First-principles data

At the MACE-MPA-0+D3(BJ) (machine-learned potential) level, ordered Zn$_{0.75}$Cd$_{0.25}$O (P-43m) shows a V/N of 13 Å3/atom.

At the PBEsol level, the (100) surface of Bi2O2Se (I4/mmm) (5.8 Å film) shows a vacuum work function of 4.3 eV.